Simulation summary

* amorphous InGaZnO4 (cooled at 270 K/ps), nearest metal to an H on metal at interstitial H (charge -1): HSE06 ΔSCF on r²SCAN geometries (remark: not checked against measurements; a learned potential made the glass; without the cell's charged background, about 0.2 eV higher per unit of positive charge; some sites aren't minima in HSE06; some sites include a lasting rearrangement of the glass; most sites probably have a lower form) Zn 2p core-level shift (CLS) averaged over 14 Zn sites and referenced to the mean Zn binding energy in the defect-free film 0.01 eV, min. ΔBE(Zn 2p) (14 Zn sites, vs. mean Zn BE of the defect-free film) -0.75 eV, highest Zn 2p core-level shift among 14 Zn sites, relative to the mean Zn 2p binding energy of the defect-free film 0.65 eV, average Zn 2p BE shift for the 9 sites with 3 O and 1 H nearest neighbors (vs. the Zn mean in the defect-free film) -0.07 eV, average Zn 2p BE shift for the 4 sites with 4 O and 1 H nearest neighbors (vs. the Zn mean in the defect-free film) 0.10 eV
* amorphous indium gallium zinc oxide with an atomic ratio of In:Ga:Zn = 3:1:2, Zn atom (neighbours O at 1.87, 1.92, 2.02 and 2.05 Å; nearest metal In at 2.92 Å), defect-free, quenched sample 6: r²SCAN ΔSCF (remark: not checked against measurements; a learned potential made the glass) XPS chemical shift ΔEb of the Zn 2p level relative to its mean in the defect-free film 0.29 eV